First-principles data

With r2SCAN+rVV10//rev-vdW-DF2, we obtain for *HCOOH → *CHOH + *O on C2H5*-precovered Ru(10-15), 5.9 C2H5* nm⁻² (1.35 nm² cell) (remark: the same calculation in rev-vdW-DF2 missed its lab check on clean surfaces' barriers; the layer rearranges into a higher form than its reference, and a lower one may exist; the layer has a lower arrangement that the search missed; the search may have missed a lower arrangement of the layer) a barrier height from the adsorbed reactant to the transition state of 1.02 eV. Calculations on the formation of CH3CH(CH2)OH* and H* from CH3CH(CH3)OH* on the Rh(111) slab with Cp preadsorbed at a surface density of 1.9 nm⁻² (1.57 nm² cell) with optB88-vdW//rev-vdW-DF2 (remark: the same calculation in rev-vdW-DF2 missed its lab check on clean surfaces' barriers) yield a barrier height from the adsorbed reactant to the transition state of 0.82 eV.